Simulation summary

SiH2I2 adsorbed on Si(110), with one H on each top Si atom, coverage 0.80 per nm², intact / r2SCAN+rVV10 / nearest nonbonded approach of adsorbate I to surface H: 3.42 Å / largest I-Si bond length change upon adsorption: 0.003 Å / largest Si-H bond length change upon adsorption: 0.002 Å